Computed values

According to r2SCAN+rVV10, K2RbTeF (P4/mmm, tetragonal) has a formation energy relative to the convex hull of 10 meV atom⁻¹, a cohesive energy of 3.16 eV atom⁻¹, a D_calc of 3.44 g/cm³ and an E_form (SOC) of -1.945 eV atom⁻¹.
At the DFT-r2SCAN level, FeAg2GeS4 (I-42m, tetragonal) shows a distance between the nearest germanium and sulfur atoms of 2.25 Å, a distance between the nearest iron and sulfur atoms of 2.33 Å and a distance between the nearest silver and sulfur atoms of 2.54 Å.
At the DFT-r2SCAN level, PdGdSbO6 (P312, trigonal) shows a density-of-states mass of conduction electrons of 2.6 m₀, an effective DOS Nc (T = 300 K) of 1e+20 cm⁻³, an energy separation to the next conduction band of the same spin of 0.30 eV, an energy distance to the bottom of the conduction band of opposite spin of 0.06 eV, an effective mass of holes of 3.5 m₀ and a valence band DOS mass of 8.6 m₀.
According to DFT-r2SCAN, BiAu8Ag2 (C2/m, monoclinic) has a calculated E_gap with SO coupling of 0.00 eV.
According to r2SCAN+rVV10, Bi2In2Au2Pt (C2/m, monoclinic) has a formation energy of -0.23 eV atom⁻¹.
At the r2SCAN + spin-orbit coupling level, Cu3TaTe3Se (R3m) shows a valence-band spin splitting Δv of 6 meV, a valence-band spin-splitting coefficient α of 0.26 eV Å, a spin splitting of the conduction band of 49 meV and a conduction-band spin-splitting constant α of 0.51 eV Å.
According to DFT-r2SCAN, Sn2Zn2As3N (C2, monoclinic) has an average net Bader charge per Zn atom of 0.74 e, an average net Bader charge per Sn atom of 1.08 e, an average net Bader charge per As atom of -0.72 e and an average net Bader charge per N atom of -1.47 e.
At the r2SCAN+rVV10 level, PdTl2Cl4 (P4/mmm, tetragonal) shows an average net Bader charge per Tl atom of 0.76 e, an average net Bader charge per Pd atom of 0.65 e and an average net Bader charge per Cl atom of -0.54 e.
At the DFT-r2SCAN level, Y2S3O12 (R-3c, rhombohedral) shows a calculated volume deformation potential of the minimum direct band gap of -2.78 eV and a bulk modulus under hydrostatic loading of 40.9 GPa.
According to DFT-r2SCAN, MgZnTi2O6 (C2/c) has a band gap pressure coefficient of -12.0 meV/GPa, a calculated dE_g/d ln V of 1.31 eV, a calculated volume deformation potential of the minimum direct band gap of 0.93 eV and a bulk modulus under hydrostatic loading of 109 GPa.
At the DFT-r2SCAN level, Al2In5Hf4 (P2/m, monoclinic) shows a volume-normalised absorption cross-section of a small spherical particle in water over 400–700 nm of 11 μm²/μm³ and a volume-normalised absorption cross-section of a small spherical particle in water over 700–1350 nm of 4.0 μm²/μm³.
At the DFT-HSE06 level, Mo2CeTlO8 (P-3m1, trigonal) shows a calculated min. direct gap of 2.98 eV.
According to DFT-r2SCAN, Pd8GeBi2 (C2/m, monoclinic) has a N_4d(EF) of Pd in states/(eV·Pd atom) of 0.25, a N_4s(EF) of Ge in states/(eV·Ge atom) of 0.070, a N_4p(EF) of Ge in states/(eV·Ge atom) of 0.30, a N_6s(EF) of Bi in states/(eV·Bi atom) of 0.062 and a N_6p(EF) of Bi in states/(eV·Bi atom) of 0.42.
At the DFT-r2SCAN level, Al4AuAg3La2 (P-4m2, tetragonal) shows a compression modulus of 87 GPa.
According to r2SCAN+rVV10, BaTeSe (Amm2, orthorhombic) has a distance between the nearest tellurium and selenium atoms of 2.71 Å, a Te–Te nearest-neighbor distance of 3.12 Å and a distance between the nearest barium and selenium atoms of 3.27 Å.
At the DFT-r2SCAN level, Pu2Ca3SrN6 (C2/m, monoclinic) shows a Pu magnetic moment of 2.90 μ_B.